InSbTe$_3$ (R3m, #160), 2D sheet, 3 layers thick / PBE+D4 (remark: doubtful) / E$_{vac}$ − E$_F$: 4.5 eV
(101)-oriented CuAl2-type Ta$_2$Ni surface, film 5.8 angstroms in thickness / DFT (PBE) / E$_{vac}$ − E$_F$: 4.2 eV
VPtNi (Imm2), (010) surface, 11.0 Å film / PW91 / E$_{vac}$ − E$_F$: 4.6 eV
(100)-oriented rutile RhO$_2$ surface, film 8.9 angstroms in thickness / DFT (PBE) / E$_{vac}$ − E$_F$: 6.4 eV
(001)-oriented MoSi2-type Au$_2$Al surface, film 4.4 angstroms in thickness / DFT (PBE) / E$_{vac}$ − E$_F$: 4.7 eV
W2MoSi6 (C222), (001) surface, 19.8 Å film / DFT (PBEsol) / E$_{vac}$ − E$_F$: 4.3 eV
PtNiS$_2$ (R3m, #160), 2D sheet, 1-layer slab / DFT-LDA (remark: doubtful) / E$_{vac}$ − E$_F$: 5.4 eV
(100)-oriented ScTaB$_2$ surface (Pmn2$_1$, #31), film 7.8 angstroms in thickness / DFT (PBEsol) / E$_{vac}$ − E$_F$: 3.7 eV